A tantalum-on-chromium substitution (Ta_Cr) in C40 CrSi2 (1/9 substitution) was studied in PBEsol (remark: doubtful), where its net spin moment of the cell equals 0.163 μB and its largest spin moment on one atom equals 0.047 μB.
A gallium-on-mercury substitution (Ga_Hg) in AgCuHgGeTe4 (I-4) (1/5 substitution) was studied in PBEsol (remark: doubtful), where its substitution energy equals -0.1 eV.
ordered CuAlS0.5Te1.5 (C2) was studied in r²SCAN, where its bulk modulus equals 62 GPa.
A neutral titanium vacancy (V_Ti) (site 2 of 3) in MgTi5 (P-6m2) (24-atom supercell) was studied in r²SCAN (remark: doubtful: the cell, or its vacuum, may be too small for this result), where its mean outward shift of the defect site's first shell of neighbours equals -0.048 Å.
Sc4Sb2PS (Cmmm) was studied in LAK (remark: doubtful: it includes the strain energy of another functional's geometry), where its energy of mixing from Sc4Sb3S and Sc4P3S in the Cmmm structure equals 95.73 meV/atom.
Within rVV10, a selenium-on-nitrogen substitution (Se_N) in AgNCO (P21/m) (1/12 substitution) is found to have a net spin moment of the cell of 1 μB and a largest spin moment on one atom of 0.157 μB.
the (001) BiF2Cl surface (Cmcm) (d_slab = 14.3 Å) was studied in HSEsol, where its ionization potential equals 8.9 eV.
A silicon-on-gallium substitution (Si_Ga) in GaAl2BAs4 (Pmm2) (1/4 substitution) was studied in HSE06, where its calculated widest gap near the Fermi level equals 1.158 eV and its calculated gap between filled and empty levels equals 0.000 eV.
Within HISS, the (010) CsInBr3 surface (P-1) (d_slab = 22.5 Å) is found to have a calculated smallest direct gap of 4.101 eV.
Within WC, an antimony-on-silicon substitution (Sb_Si) in wurtzite-stannite MgCu2SiS4 (1/4 substitution) (remark: doubtful: it includes the strain energy of another functional's geometry) is found to have a substitution energy of 2.7 eV.
Within HSE06, the (110) Rh3Ni surface (Pmmm) (d_slab = 4.3 Å) (remark: doubtful: it includes the strain energy of another functional's geometry) is found to have a surface energy of 1.4 J/m2.
Within PBEsol, a (110) thin film of La5AgZn4 (film thickness ~8 Å) is found to have a work function of 3.2 eV.
the (001) Co2C surface (Pnnm) (d_slab = 4.3 Å) was studied in PBEsol, where its work function equals 5.0 eV.
Within r²SCAN, BaSn2O3 (Pca21) is found to have a formation energy of -1.9 eV/atom.
Within SCAN, MgSn2O3 (C2/m) (remark: doubtful: it includes the strain energy of another functional's geometry) is found to have a formation energy of -1.8 eV/atom.
Within OFR2, Ge3SeS2 (Ima2) is found to have a density of states within about 0.4 eV of the Fermi level of 0.085 states/eV per atom.
LaY3Cu4S4Te4 (P1) was studied in HSE06, where its formation energy equals -1.4 eV/atom.
A lead-on-indium substitution (Pb_In) in InGaS3 (P61) (1/6 substitution) was studied in r²SCAN, where its lattice constant a equals 6.805 Å, its lattice constant c equals 18.18 Å, its mean distance from the doped site to its 5 nearest neighbours equals 2.783 Å and its change in volume per atom equals 1.384 %.
Within r2SCAN+D4, a neutral arsenic-on-indium antisite defect (As_In) (site 1 of 3) in ordered InAs0.6Sb0.4 (C2/m) (30-atom supercell) is found to have a density of states within about 0.4 eV of the Fermi level of 0.462 states/eV per atom.
Within BEEF-vdW, a neutral La vacancy in La2Ni4AgP3 (P-4m2) (30-atom cell) is found to have a density of states within about 0.4 eV of the Fermi level of 0.597 states/eV per atom.
Ir3Rh3TiAl (Fmmm) was studied in PET-OMAD-S (machine-learned potential), where its bulk modulus equals 263 GPa.
A neutral arsenic vacancy (V_As) (site 1 of 5) in ordered GaP0.375As0.625 (R3m) (48-atom supercell) was studied in r²SCAN (remark: doubtful), where its net spin moment of the cell equals 1 μB and its largest spin moment on one atom equals 0.118 μB.
Within r2SCAN+D4, a cadmium-on-gallium substitution (Cd_Ga) (site 3 of 4) in ordered GaP0.125As0.875 (P2) (1/16 substitution) (remark: doubtful) is found to have a substitution energy of 1.3 eV.
the (10-10) Sc3Rh2In3 surface (P-62m) (d_slab = 6.4 Å) was studied in PBEsol, where its density of states within about 0.2 eV of the Fermi level equals 0.891 states/eV per atom.
Within r²SCAN, Au2CuAgIn4Te8 (Amm2) is found to have an energy of mixing from AuCuIn2Te4 and AuAgIn2Te4 in the I-42m structure of 2.503 meV/atom.
Within PET-MAD-S 1.6 (machine-learned potential), Ca2N2S (C2/c) is found to have a volume of 18 Å³/atom.
Within PET-OMAD-S (machine-learned potential), Ru2In3Pb (Fmmm) is found to have a shear modulus (Hill average) of 51.20 GPa, a Young's modulus (Hill average) of 131.8 GPa, a highest zone-centre vibration of the computed cell of 244.1 cm⁻¹, a Poisson's ratio (Hill average) of 0.287, a longitudinal speed of sound in a polycrystal of 4.193 km/s and a transverse speed of sound in a polycrystal of 2.291 km/s.
the (100) Ge2Te2S surface (Cmc21) (d_slab = 3.8 Å) was studied in PBEsol, where its work function equals 5.0 eV.
CaAu2Al (P63/mmc) was studied in MS1 (remark: doubtful: it includes the strain energy of another functional's geometry), where its formation energy equals -0.8 eV/atom.
Within r²SCAN, the (010) Au6Ag5Sn surface (C2/m) (d_slab = 8.7 Å) is found to have a density of states within about 0.2 eV of the Fermi level of 0.309 states/eV per atom.
NiTeO4 (Imma) was studied in r²SCAN (remark: not the ground state), where its volume equals 13 Å³/atom.
Within r2SCAN+SOC, the (110) MgAu5Cu4 surface (P4/mmm) (d_slab = 9.0 Å) is found to have a work function of 4.8 eV.